Calculated properties

Within DFT-HSE06, Sn$_{3}$Si$_{2}$Ge (Cm, monoclinic) is found to have an E$_{mix}$ (ref. SnGe and SnSi, both Imm2) of 11.83 meV/atom.